Simulation summary

- a-In-Zn-O (cation ratio In:Zn = 1:3), O atom (bonded to 2 In and 2 Zn; to 3 In and 1 Zn without the defect; 2.17 Å from the defect) at an O vacancy with one H 3.4 Å away (charge -1; as H on metal; the missing O was bonded to 3 In and 1 Zn; the metals nearest to the vacant site are In at 1.7 Å, Zn at 2.0 Å, Zn at 2.2 Å, Zn at 2.7 Å and Zn at 3.0 Å): DFT (r2SCAN) (remark: such values missed their lab check; a learned potential made the glass; it may ionize in a larger cell; metals trap two of the electrons, and in HSE06 such forms are almost never as stable as charge +1) quadrupole coupling C_Q of ¹⁷O 3.85 MHz, field-gradient asymmetry η 0.18
- amorphous Ga-Zn oxide (Ga:Zn = 1:2), O atom (bonded to 1 Ga and 2 Zn; to 2 Ga and 2 Zn without the defect; 2.23 Å from the defect) at an O vacancy (charge 0; the missing O was bonded to 1 Ga and 3 Zn; nearest metals Ga at 1.4 Å, Zn at 2.0 Å, Zn at 2.4 Å, Zn at 2.5 Å and Ga at 3.4 Å): HSE06 on r2SCAN geometries (remark: such values missed their lab check; a learned potential made the glass; includes a lasting rearrangement of the glass) quadrupole coupling C_Q of ¹⁷O 5.54 MHz
- a-In-Ga-O (cation ratio In:Ga = 2:1), O atom (bonded to 3 In at 2.07 to 2.17 Å), pristine structure from quench run 4: DFT (r2SCAN) (remark: such values missed their lab check; a learned potential made the glass) quadrupole coupling C_Q of ¹⁷O 3.22 MHz, field-gradient asymmetry η 0.74
- amorphous oxide with a metal composition of In:Ga:Zn = 3:1:1, O atom (bonded to 3 In and 1 Zn; 2.51 Å from the defect) at interstitial H (charge -1; as H on metal; nearest metals In at 1.9 Å, In at 2.0 Å, Zn at 2.7 Å, Ga at 2.9 Å and In at 3.4 Å): DFT (r2SCAN) (remark: such values missed their lab check; a learned potential made the glass; usually not the lowest form at this charge) quadrupole coupling C_Q of ¹⁷O 1.02 MHz, field-gradient asymmetry η 0.47
- a-In-Zn-O (cation ratio In:Zn = 1:5), O atom (bonded to 4 Zn; 3.16 Å from the defect) at an O vacancy holding one H (charge -1; as H on metal; the missing O was bonded to 1 In and 3 Zn; nearest metals Zn at 1.6 Å, Zn at 1.9 Å, In at 2.1 Å, Zn at 2.5 Å and Zn at 3.1 Å): LAK on r2SCAN geometries (remark: such values missed their lab check; a learned potential made the glass; it may ionize in a larger cell; metals trap two of the electrons, and in HSE06 such forms are almost never as stable as charge +1) quadrupole coupling C_Q of ¹⁷O 2.91 MHz
- amorphous oxide with a metal composition of In:Ga:Zn = 4:1:1, O atom (bonded to 2 In and 1 Ga; to 2 In, 1 Ga and 1 Zn without the defect; 2.61 Å from the defect) at an O vacancy with one H 3.6 Å away (charge -1; as H on metal; the missing O was bonded to 2 In, 1 Ga and 1 Zn; the metals nearest to the vacant site are Zn at 1.8 Å, In at 1.8 Å, Zn at 2.5 Å, In at 2.7 Å and In at 3.5 Å): DFT (r2SCAN) (remark: such values missed their lab check; a learned potential made the glass; it may ionize in a larger cell; metals trap two of the electrons, and in HSE06 such forms are almost never as stable as charge +1) quadrupole coupling C_Q of ¹⁷O 4.85 MHz, field-gradient asymmetry η 0.74
- amorphous oxide with a metal composition of In:Ga:Zn = 2:1:2, O atom (bonded to 1 In, 1 Ga and 2 Zn; 3.70 Å from the defect) at an O vacancy (charge +2; the missing O was bonded to 2 In and 1 Zn; nearest metals In at 2.2 Å, In at 2.3 Å, Zn at 2.5 Å, Zn at 2.9 Å and Ga at 3.5 Å): HSE06 on r2SCAN geometries (remark: such values missed their lab check; a learned potential made the glass) quadrupole coupling C_Q of ¹⁷O -1.21 MHz
- InGaZnO$_4$ in the amorphous phase, O atom (bonded to 2 In and 1 Zn; 2.73 Å from the defect) at an O vacancy holding one H (charge -1; as H on metal; the missing O was bonded to 1 Ga and 3 Zn; nearest metals Zn at 1.6 Å, Zn at 1.8 Å, Ga at 1.9 Å, Zn at 2.0 Å and In at 3.4 Å): LAK on r2SCAN geometries (remark: such values missed their lab check; a learned potential made the glass; metals trap two of the electrons, and in HSE06 such forms are almost never as stable as charge +1) quadrupole coupling C_Q of ¹⁷O 4.80 MHz